Simulation summary

SrCl$_{2}$ (strontium dichloride) (space group P6$_{3}$/mmc) by DD-RSH-CAM -> theoretical band-gap energy 6.34 eV; vs expt.: SrCl2 (Fm-3m): band gap 7.5 eV
Y$_{3}$Pd$_{2}$Mg$_{4}$ (space group C2/m) by PBEsol -> theoretical band-gap energy 0.00 eV
ε-dititanium nitride (space group P4$_{2}$/mnm), -2.4% equibiaxial strain in (100) by PBEsol+DMFT -> theoretical band-gap energy 0.00 eV
PdPb3 (space group Pmmn) by r2SCAN -> theoretical band-gap energy 0.00 eV
Cu2ZnSiS2Se2 (space group Fmm2), at 4 GPa by HSE06 -> theoretical band-gap energy 2.21 eV
NbMoO5 (space group P4/nmm) by HSE06 (remark: doubtful: a missing or small moment may come from starting with too little spin, or none) -> theoretical band-gap energy 0.00 eV
orthorhombic I (space group Cmce) by HSE06+D3 -> theoretical band-gap energy 2.07 eV; vs expt.: band gap 1.35 eV (electrical and photoconductivity measurements)
Cs$_{2}$CoF$_{6}$ (caesium hexafluorocobaltate(IV)) (space group Fm$\bar{3}$m) by r2SCAN (remark: doubtful) -> theoretical band-gap energy 0.96 eV
La$_{12}$In$_{3}$Al (space group P4/mmm) by r²SCAN+SOC -> theoretical band-gap energy 0.00 eV
Zr$_{4}$Li (space group C2/m) by PBEsol -> theoretical band-gap energy 0.00 eV
CoNiCu$_{5}$ (space group Cm) by HSE06 -> theoretical band-gap energy 0.00 eV
Mn$_{4}$Co$_{8}$ZnIn$_{3}$ (space group Pm$\bar{3}$m), +0.5% equibiaxial strain in (110) by PBEsol -> theoretical band-gap energy 0.00 eV
SnBrI (space group Pnma), +1% equibiaxial strain in (001) by GW (G₀W₀@HSE06) -> theoretical band-gap energy 3.60 eV
CdZn$_{2}$HgSe$_{3}$Te (space group Cm), Cm atomic arrangement with 50% mixed pairs by SCAN0 -> theoretical band-gap energy 1.84 eV
Cu$_{2}$HfSSe$_{2}$ (space group C2/m) by WC -> theoretical band-gap energy 0.53 eV
SnCd$_{3}$S$_{4}$ (space group Pm) by HSE06 -> theoretical band-gap energy 1.58 eV